First-principles data

a CdSe(110) (F-43m)/Gd3Ga5O12(110) (Ia-3d) stack was studied in r2SCAN+rVV10, where its work of separation equals 1.27 J/m², its shortest distance across equals 2.18 Å and its interface dipole equals 1.62 eV.